The removal of one surface atom as H2O(g) on fluorinated rutile SnO2(110), with 4.7 terminal F and 4.7 bridging F per nm², after adsorbing 4.7 HF per nm² (1.29 nm² cell) was studied in rev-vdW-DF2//r²SCAN+rVV10 (remark: not checked against measurements; a rebuilt layer, which a real surface needn't reach; an upper bound; sensitive to the slab's thickness), where its minimum removal energy over the sites sampled, any ligands coming from the surface equals 0.96 eV. The removal of one surface atom as GeI(g) on Si0.5Ge0.5(100)-(2×1) with one H on each dimer atom, after exchanging 6.5 H per nm² for I (simulation cell with a 1.23 nm² cross-section parallel to the surface) was studied in rev-vdW-DF2//r²SCAN+rVV10 (remark: not checked against measurements; an upper bound; one random arrangement of the alloy), where its minimum removal energy over the sites sampled, any ligands coming from the surface equals 4.31 eV. The removal of one surface atom as ZnCl2(g) on initially bare wurtzite ZnO(10-10) with 1.5 × 10¹⁴ O cm⁻² each replaced by 2 Cl (simulation cell with a 1.34 nm² cross-section parallel to the surface) was studied in rev-vdW-DF2//r²SCAN+rVV10 (remark: not checked against measurements; an upper bound), where its minimum removal energy over the sites sampled, any ligands coming from the surface equals 3.30 eV. The removal of one surface atom as RuI4(g) on RuAl(110) slab, initially bare, with I surface coverage of 12.0 atoms per square nanometre (simulation cell with a 1.00 nm² cross-section parallel to the surface) was studied in r²SCAN+rVV10 (remark: not checked against measurements; a rebuilt layer, which a real surface needn't reach; an upper bound; r2SCAN+rVV10's magnetism here may be an artefact), where its minimum removal energy over the sites sampled, any ligands coming from the surface equals 3.20 eV. Within r²SCAN+rVV10, the removal of one surface atom as AlCl3(g) on (0001) surface of AlN, three quarters of its topmost aluminum atoms capped by NH2 and the remainder by NH3, after exchanging 3.0 NH2 per square nanometer for chlorine (simulation cell with a 1.00 nm² cross-section parallel to the surface) (remark: not checked against measurements; an upper bound; the polar slab has an unscreened field) is found to have a minimum removal energy over the sites sampled, any ligands coming from the surface of 7.87 eV. The removal of one surface atom as SiBr(g) on Si(111) with one H on every top Si atom after H→Br exchange of 2.6 per nm² (simulation cell with a 1.15 nm² cross-section parallel to the surface) was studied in rev-vdW-DF2//r²SCAN+rVV10 (remark: not checked against measurements; an upper bound), where its minimum removal energy over the sites sampled, any ligands coming from the surface equals 5.84 eV. The removal of one surface atom as CoF3(g) on initially bare CoSi2(111), ending in a Si-Co-Si trilayer, after adsorbing 12.8 F per nm² (1.10 nm² cell) was studied in RPBE//r²SCAN+rVV10 (remark: not checked against measurements; a rebuilt layer, which a real surface needn't reach; an upper bound), where its minimum removal energy over the sites sampled, any ligands coming from the surface equals 5.62 eV. The removal of one surface atom as RuF(g) on Ru(0001) with O preadsorbed in 25% of the hcp hollows (2×2) after an uptake of 7.9 × 10¹⁴ F atoms/cm² (simulation cell with a 1.01 nm² cross-section parallel to the surface) was studied in r²SCAN+rVV10 (remark: not checked against measurements; an upper bound), where its minimum removal energy over the sites sampled, any ligands coming from the surface equals 6.97 eV. Within r²SCAN+rVV10, the removal of one surface atom as NiBr2(g) on otherwise bare NiSi(010) slab (Pnma, with b the smallest lattice parameter) carrying 10.6 Br adatoms per nm² (simulation cell with a 1.13 nm² cross-section parallel to the surface) (remark: not checked against measurements; a rebuilt layer, which a real surface needn't reach; an upper bound; the starting surface has a lower form) is found to have a minimum removal energy over the sites sampled, any ligands coming from the surface of 3.97 eV. The removal of one surface atom as GeBr(g) on bare buckled-dimer Ge(100), p(2×2) cell, following bromine adsorption to 6.3 × 10¹⁴ cm⁻² (simulation cell with a 1.28 nm² cross-section parallel to the surface) was studied in HSE06//r²SCAN+rVV10 (remark: not checked against measurements; an upper bound), where its minimum removal energy over the sites sampled, any ligands coming from the surface equals 4.51 eV. Within rev-vdW-DF2//r²SCAN+rVV10, the removal of one surface atom as TiCl4(g) on TiN(111), with a full layer of O in the places of the next N, after adsorbing 9.7 Cl per nm² (simulation cell with a 0.93 nm² cross-section parallel to the surface) (remark: not checked against measurements; a rebuilt layer, which a real surface needn't reach; an upper bound) is found to have a minimum removal energy over the sites sampled, any ligands coming from the surface of 5.60 eV. The removal of one surface atom as MoCl5(g) on molybdenum (100) surface, bare before adsorption, with 15.2 × 10¹⁴ Cl atoms/cm² adsorbed (simulation cell with a 0.79 nm² cross-section parallel to the surface) was studied in rev-vdW-DF2//r²SCAN+rVV10 (remark: not checked against measurements; a rebuilt layer, which a real surface needn't reach; an upper bound; r2SCAN+rVV10's magnetism here may be an artefact), where its minimum removal energy over the sites sampled, any ligands coming from the surface equals 1.35 eV. The removal of one surface atom as Ni(g) on NiAl(110) slab, initially bare, with Cl surface coverage of 1.1 atoms per square nanometre (simulation cell with a 0.92 nm² cross-section parallel to the surface) was studied in RPBE//r²SCAN+rVV10 (remark: not checked against measurements; an upper bound), where its minimum removal energy over the sites sampled, any ligands coming from the surface equals 4.77 eV. The removal of one surface atom as SiF4(g) on HF/β-Si3N4(10-10) (6.8 molecules nm⁻² adsorbed on the clean surface) (simulation cell with a 1.32 nm² cross-section parallel to the surface) was studied in HSE06//r²SCAN+rVV10 (remark: not checked against measurements; a rebuilt layer, which a real surface needn't reach; an upper bound), where its minimum removal energy over the sites sampled, any ligands coming from the surface equals 4.95 eV. Within RPBE//r²SCAN+rVV10, the removal of one surface atom as H2O(g) on SiO2(0001) (α-quartz, 9.7 geminal silanols per nm² as prepared) after adsorption of HCl to a coverage of 2.8 per nm² (simulation cell with a 1.44 nm² cross-section parallel to the surface) (remark: not checked against measurements; an upper bound) is found to have a minimum removal energy over the sites sampled, any ligands coming from the surface of 0.63 eV. The removal of one surface atom as ZrF4(g) on hydroxylated monoclinic ZrO2(-111) surface bearing 4.5 bridging OH/nm², after 3.0 OH/nm² were substituted by F (simulation cell with a 1.33 nm² cross-section parallel to the surface) was studied in rev-vdW-DF2//r²SCAN+rVV10 (remark: not checked against measurements; an upper bound), where its minimum removal energy over the sites sampled, any ligands coming from the surface equals 5.80 eV. Within r²SCAN+rVV10, the removal of one surface atom as HfCl4(g) on hydroxylated monoclinic HfO2(001) surface bearing 7.6 bridging OH/nm², after 7.6 OH/nm² were substituted by Cl (simulation cell with a 1.05 nm² cross-section parallel to the surface) (remark: not checked against measurements; an upper bound) is found to have a minimum removal energy over the sites sampled, any ligands coming from the surface of 3.23 eV. Within RPBE//r²SCAN+rVV10, the removal of one surface atom as LaCl3(g) on reconstructed hydroxylated hexagonal La2O3(0001) with OH groups after adsorption of 5.0 HCl/nm² (simulation cell with a 1.20 nm² cross-section parallel to the surface) (remark: not checked against measurements; a rebuilt layer, which a real surface needn't reach; an upper bound) is found to have a minimum removal energy over the sites sampled, any ligands coming from the surface of 2.05 eV. Within r²SCAN+rVV10, the removal of one surface atom as GaBr3(g) on OH-terminated β-Ga2O3(010) (5.8 terminal and 5.8 bridging groups per nm²) after exchange of 5.8 OH groups per nm² for bromine (simulation cell with a 1.37 nm² cross-section parallel to the surface) (remark: not checked against measurements; an upper bound) is found to have a minimum removal energy over the sites sampled, any ligands coming from the surface of 3.74 eV. The removal of one surface atom as Cu(g) on initially bare Cu(111), after adsorbing 18.2 Br per nm² (0.66 nm² cell) was studied in rev-vdW-DF2//r²SCAN+rVV10 (remark: not checked against measurements; a rebuilt layer, which a real surface needn't reach; an upper bound), where its minimum removal energy over the sites sampled, any ligands coming from the surface equals 3.92 eV. The removal of one surface atom as SiCl4(g) on 4H-SiC(0001) with 6.1 Cl atoms/nm² in place of OH in an initial monolayer of one OH per surface Si (simulation cell with a 0.98 nm² cross-section parallel to the surface) was studied in rev-vdW-DF2//r²SCAN+rVV10 (remark: not checked against measurements; an upper bound; on the hexagonally stacked one of this polytype's two terraces; the starting surface has a lower form), where its minimum removal energy over the sites sampled, any ligands coming from the surface equals 7.77 eV. The removal of one surface atom as H2O(g) on previously adsorbate-free noncrystalline InGaZnO4 surface carrying 15.5 hydrogen adatoms per square nanometer (simulation cell with a 1.16 nm² cross-section parallel to the surface) was studied in HSE06//r²SCAN+rVV10 (remark: not checked against measurements; a rebuilt layer, which a real surface needn't reach; an upper bound; electrons probably enter the slab's conduction band, so it's sensitive to the cell and method; one patch of a glass that a learned potential made), where its minimum removal energy over the sites sampled, any ligands coming from the surface equals 1.30 eV. The removal of one surface atom as TiBr4(g) on initially clean rutile TiO2(110) with 3.5 O atoms per nm² each replaced by 2 Br atoms (simulation cell with a 1.15 nm² cross-section parallel to the surface) was studied in r²SCAN+rVV10 (remark: not checked against measurements; an upper bound; sensitive to the slab's thickness), where its minimum removal energy over the sites sampled, any ligands coming from the surface equals 2.72 eV. The removal of one surface atom as AlF3(g) on rearranged model of OH-containing a-Al2O3 with HF adsorbed at an areal density of 7.2 nm⁻² (simulation cell with a 1.11 nm² cross-section parallel to the surface) was studied in rev-vdW-DF2//r²SCAN+rVV10 (remark: not checked against measurements; a rebuilt layer, which a real surface needn't reach; an upper bound; one patch of a glass that a learned potential made), where its minimum removal energy over the sites sampled, any ligands coming from the surface equals 2.88 eV.